First-principles data

## 4H-carborundum (space group No. 186), nearest-neighbor Ti_Si–C_i pair, 4H polytype, charge +1, spin 1/2, on the quasi-cubic site of Si, about Cs symmetry, nucleus: Si with 4 C at 1.84 to 1.89 Å, 3.26 Å from the atom with the most spin, mean of 2 alike
HSE06 results
remark: this charge is never the stable one
local spin population from Voronoi analysis: 0.003 electrons
atomic s spin population ρs (PAW sphere): 0.001 electrons
integrated p spin density inside the atomic PAW sphere: 0.001 electrons

## HfO2 (space group Pca21), Ti on Hf's site next to Y on Hf's site, charge 0, spin 1/2, about C1 symmetry, nucleus: Hf with 7 O at 2.03 to 2.25 Å, 2.25 Å from the atom with the most spin
r2SCAN on HSE06 geometries results
remark: a lower, rearranged state exists; the electron may be partly the host's own
local spin population from Voronoi analysis: -0.005 electrons